DFT results

rhombohedral Sn₆AuCo₃ (space group R3̄m) / HSE06 / calculated bandgap energy: 0.00 eV
Ti4WC2N3 (space group R3m) / r²SCAN / calculated bandgap energy: 0.00 eV
tetragonal BiFeO₄ (space group I4₁/a), at 6 GPa / vdW-DF-cx / calculated bandgap energy: 0.00 eV
orthorhombic NiLaO₃ (space group Imma) / HSE06 / calculated bandgap energy: 0.00 eV; vs measured: NiLaO3 (phase not stated): band gap 0 eV (metallic, no gap)
monoclinic CuLi₂SbS₄ (space group Pc), (001) biaxial strain, ε = +2% / LDA / calculated bandgap energy: 0.82 eV
tetragonal SrSnO3 (space group I4/mcm), +1.5% biaxial strain in the (001) plane / N12 / calculated bandgap energy: 1.74 eV; vs measured: unstrained SrSnO3 (Pnma): band gap 3.93 eV
orthorhombic InMn₅ (space group Cmmm), +1% [010] uniaxial strain / r²SCAN (remark: doubtful: it relaxed to a cell whose proportions differ from the given one's by over 8%) / calculated bandgap energy: 0.00 eV
CS2 (space group Cmce), at 4 GPa / HSE06+D3(BJ) / calculated bandgap energy: 2.99 eV